the gas-phase electron-impact dissociative ionization e + MoS$_2$ → MoS⁺ + S + 2e was studied in B2GP-PLYP-D3(BJ)//ωB97X-D3(BJ) (remark: not checked against measurements; spin-contaminated), where its thermochemical onset at 0 K equals 12.32 eV.